## Y<sub>2</sub>BiSbSe<sub>6</sub> [Pm]
DFT-PBEsol results
atomic volume: 25.8 A^3/atom

## FePt<sub>2</sub>Rh [I-4m2], 4 GPa
SevenNet-l3i5 (machine-learned potential) results
remark: without LO-TO splitting
highest optical phonon frequency at Γ: 165 cm^-1

## LiBa<sub>4</sub>B<sub>3</sub>N<sub>6</sub> [Im-3m]
DFT (LDA) results
atomic volume: 16.3 A^3/atom

## P2Se [P21/m]
rVV10 results
atomic volume: 22.5 A^3/atom

## magnesium hexafluorostannate [Fm-3m]
DD-RSH-CAM results
theoretical band gap: 12.65 eV

## LuTiSbO<sub>6</sub> [P312], with the lattice vectors of LuHfSbO<sub>6</sub>
r2SCAN+D3(BJ) results
theoretical band gap: 2.93 eV

## YSc<sub>2</sub>GaN<sub>4</sub> [Pm], with the lattice vectors of YIn<sub>2</sub>GaN<sub>4</sub>
GW (G0W0 from PBEsol) results
theoretical minimum vertical band gap: 3.344 eV

## Ga4P2AsSb [P3m1], +2% uniaxial strain along [1-100], other dimensions held
PET-OMat-S (machine-learned potential) results
strain energy: 3.037 meV/atom
uniaxial stress σ (positive in tension): 2.035 GPa